DFT results

Within LAK on r2SCAN geometries, a Zn atom (bonded to 4 O; 2.55 Å from the defect) at interstitial H (charge -1; as a hydroxyl; nearest metals Zn at 2.5 Å, Ga at 2.6 Å, Zn at 2.6 Å, Ga at 2.8 Å and In at 2.8 Å) in InGaZnO4 (amorphous, quench rate = 270 K/ps) (remark: such values missed their lab check; a learned potential made the glass; it may ionize in a larger cell; metals trap two of the electrons, and in HSE06 such forms are almost never as stable as charge +1) is found to have a C_Q(⁶⁷Zn) of -14.7 MHz.